DFT results

r2SCAN+rVV10 run on CdDy₂Te₄ in Fd-3m, no. 227, (100) facet (remark: may be polar) finished: surface energy = 0.6 J/m²
r2SCAN run on 1T-PdTe₂ finished: density = 7.99 g/cm³, energy above competing phases = -54 meV/atom, cohesive energy = 3.21 eV/atom, states at Fermi level = 0.47 per eV per atom [lab value: density 8.29 g/cm³ (CdI2 type, polycrystal)]
r2SCAN run on Cu₂Ga₂La in I4/mmm, no. 139 finished: net magnetic moment = 0.0 μB per atom
r2SCAN+rVV10 run on NaNbO₆Sr₃ in R-3c, no. 167, (11-20) facet finished: ionization potential = 3.8 eV
r2SCAN run on Mg₄N₄Ti in Cmcm, no. 63 finished: shear modulus = 62 GPa, Young's modulus = 162 GPa
r2SCAN run on Ge₂Ta in P6₂22, no. 180, (11-21) facet finished: surface energy = 1.5 J/m²
PBE0 run on MoO₆Sc₂ in P4₂/mnm, no. 136 (remark: without LO-TO splitting) finished: highest zone-center phonon frequency = 858 cm⁻¹
Eliashberg theory (on r2SCAN's linear response, with PBEsol's spin-orbit correction) run on SbSc₅Se₄ in C2/m, no. 12, spin-orbit: if heavy finished: superconducting temperature by isotropic Eliashberg theory = 3.6 K, superconducting temperature by anisotropic Eliashberg theory in r2SCAN, with any correction for spin-orbit coupling = 4.0 K, electron-phonon coupling λ = 0.67, logarithmic mean energy of the phonons that couple in r2SCAN, with any correction for spin-orbit coupling = 14.2 meV, Sommerfeld coefficient γ in r2SCAN, with any correction for spin-orbit coupling = 22.43 mJ/(mol K²), London penetration depth without defects in r2SCAN, with any correction for spin-orbit coupling = 60 nm
r2SCAN run on MgTb in Fd-3m, no. 227 finished: density = 5.50 g/cm³, states at Fermi level = 0.93 per eV per atom
r2SCAN run on AlN₂Zr₄ in P6₃/mmc, no. 194 finished: density = 6.07 g/cm³, energy above competing phases = 103 meV/atom, cohesive energy = 6.37 eV/atom, states at Fermi level = 0.40 per eV per atom
Boltzmann equation in r2SCAN+rVV10, with Mg's mass set to 112.4 run on BeMgTe₂ in I-42d, no. 122, temperature: 300, mass of: Mg, mass: 112.4 finished: mean lattice thermal conductivity at 300 K by the Boltzmann equation in r2SCAN, with one element's mass changed = 7.34 W/(m K), lattice thermal conductivity in its best direction at 300 K by the Boltzmann equation in r2SCAN, with one element's mass changed = 7.76 W/(m K), lattice thermal conductivity in its worst direction at 300 K by the Boltzmann equation in r2SCAN, with one element's mass changed = 6.49 W/(m K), ratio of the best direction's lattice thermal conductivity to the worst's at 300 K by the Boltzmann equation in r2SCAN, with one element's mass changed = 1.19, mean lattice thermal conductivity with one isotope of each element at 300 K by the Boltzmann equation in r2SCAN, with one element's mass changed = 7.70 W/(m K), mean width of the phonons, as a share of their frequency, at 300 K by the Boltzmann equation in r2SCAN, with one element's mass changed = 0.67 %
r2SCAN run on In₄Li₃Sc in R-3m, no. 166 finished: net magnetic moment = 0.0 μB per atom
r2SCAN run on RhZr in Cmcm, no. 63 finished: spread of the superconducting gap over the Fermi surface in r2SCAN, with any correction for spin-orbit coupling = 74 %, London penetration depth without defects in r2SCAN, with any correction for spin-orbit coupling = 55 nm, coherence length without defects in r2SCAN, with any correction for spin-orbit coupling = 274 nm, product of λ and the phonons' mean square energy in r2SCAN, with any correction for spin-orbit coupling = 131 meV², logarithmic mean energy of the phonons that couple = 12.9 meV
r2SCAN run on Fe₇Ni₃ in P4/mmm, no. 123 finished: ratio of the second-greatest to the greatest of the three principal plasma energies = 1, share of sunlight that a flat surface absorbs = 36 %, transmittance of daylight through a film 10 nm thick = 20 %, plasmonic quality −ε1/ε2 at 250 nm = 0.64, reflectance at 250 nm = 52 %, contrast of the reflectance between polarisations at 250 nm = 0 points
G0W0 with spin-orbit coupling run on orthorhombic CaO₃Pb finished: theoretical band gap = 1.9 eV
HSE06 run on Ga₅S₃Sb₃ in Pmm2, no. 25 finished: theoretical least direct gap = 0.66 eV